DFT results

compound, space group, case, method, remark, result
gaseous Cu(thd)2, -, "name: bis(2,2,6,6-tetramethyl-3,5-heptanedionato)copper", B2GP-PLYP-D3(BJ)//ωB97X-D3(BJ), not checked against measurements, vertical ionization energy 8.11 eV; vertical electron affinity 1.05 eV; adiabatic electron affinity 1.84 eV; anion vertical detachment energy 3.09 eV
c-In2O3, -, "N(O) center, total spin moment of 0 μB in the +5 charge state and 1 μB in the +4 charge state", HISS, it has rearranged away from the named sites; an unsure charge correction; the same atoms are lower as another defect; such values missed their lab check, emission width at 0 K (electron capture at charge +5) 0.56 eV
hydroxylated hexagonal-phase La2O3 (0001) (OH coverage = 10.0 nm⁻²), -, "reaction O-H* + TaCl5 → O-TaCl4* + HCl (first ligand exchange), slab model with a 1.20 nm² lateral cell", RPBE//r2SCAN+rVV10, not checked against measurements; other bonds change too, adsorption energy before reaction (negative if bound) -2.04 eV
pristine (-111) facet of m-HfO2, -, "N atom (in C2H6N; bonded to 2 C, and to Hf of the surface) of the adsorbed product of the step Sn(NMe2)4 → Sn(NMe2)3* + NMe2*, at a coverage of 0.76/nm²", PBEsol ΔSCF on r2SCAN+rVV10 geometries, not checked against measurements; the product may have lower forms, core-level N 1s binding-energy shift (relative to N bonded to 2 C and Sn in gaseous Sn(NMe2)4) -1.21 eV
cyclo[CCCHCHCH] on the Al/Cu-terminated η2-CuAl(001) surface (b < c < a setting), -, -, rev-vdW-DF2, -, shortest bond from adsorbate C to surface Al 1.98 Å; shortest bond from adsorbate C to surface Cu 2.28 Å; longest C-C bond length within the adsorbate 1.47 Å; C-H bond length within the adsorbate 1.09 Å
4H-SiC, -, "F(i)-F(C), k configuration on the C sublattice, M(q = +2) = 0 μ_B, M(q = +1) = 1 μ_B", HISS, such values missed their lab check, "relaxation energy (charge +2, from the geometry of charge +1) 0.18 eV; Huang Rhys factor (charge +2, from the geometry of charge +1) 2.4; effective phonon energy (charge +2, along the +2/+1 configuration coordinate) 54 meV; relaxation energy (charge +1, from the geometry of charge +2) 0.17 eV; Huang Rhys factor (charge +1, from the geometry of charge +2) 2.3; effective phonon energy (charge +1, along the +2/+1 configuration coordinate) 51 meV"
the reaction ZrI4(g) + 3 SiH3CH3(g) → ZrSi2(s) + SiI4(g) + 3 H2(g) + 3 CH4(g), -, -, RPBE//rev-vdW-DF2, "this method missed its lab check, putting depositions too far uphill", electronic reaction energy -0.12 eV; reaction free energy with each gas at 1 bar (200 °C) -1.29 eV; reaction free energy with each gas at 1 bar (300 °C) -1.54 eV; reaction free energy with each gas at 1 bar (400 °C) -1.79 eV
aqueous complex formation ([Ru(C5H7O2)(H2O)4]^2+ + C5H7O2^- = [Ru(C5H7O2)2(H2O)2]^+ + 2 H2O), -, "ligand, in any protonation state: acetylacetonate", r2SCAN-D4/SMD//B3LYP-D4 with no outer waters, the same calculation in ωB97M-V/SMD missed its lab check; the method's mean absolute error on like measurements is 10.1 log units, log10 of the binding constant at 25 °C 26.2
hydroxylated α-Al2O3(0001) with a bridging OH density of 15.3 nm⁻², -, "band of the bend of CH bonded to two C (mixed with the C-C stretch of CH bonded to two C; the 4th highest in wavenumber of 9 such; one mode per cell) at the reacting site after the step O-H* + SiPh(OMe)3 → O-SiPh(OMe)2* + MeOH, computational cell 1.4 nm² in area", r2SCAN+rVV10, such values missed their lab check in r2SCAN+rVV10; the product may have lower forms, harmonic wavenumber 1093 cm-1; harmonic wavenumber with D in place of H 841 cm-1
bixbyite Y2O3, -, "Zr(Y) center, 6-fold O-coordinated Y site, mean distance 2.28 Å, total magnetic moment 1 μB for q = 0 and 0 μB for q = -1, metastable configuration for q = -1", DD-r2SCAN + one-dimensional multiphonon theory with HSE06 coupling, "a lower electronic state was found; such values missed their lab check badly, and real capture can be far faster", direct multiphonon capture cross-section at 300 K (electron capture at charge 0) 3.6e-15 cm²
Si at the N site near the Si3N4-on-GaN polar-face interfaces, -, "3.9 Å inside GaN from interface 1, Si3N4/GaN on the (0001) Ga face", TASK, one site in one model; shallow levels aren't counted; includes a wider rearrangement of the stack, stable charge with the Fermi level at the VBM of GaN 3 e; stable charge with the Fermi level at the CBM of GaN -1 e
BN, F-43m, "Fe on B's site, net spin 4 μB at charge +1 and 5 μB at charge 0, in a metastable form at charge +1", DD-r2SCAN, "a lower electronic state was found; from an extrapolated curve; such barriers missed their lab check, and real ones can be far lower", classical capture barrier from the configuration-coordinate curves (hole capture at charge 0) 0.06 eV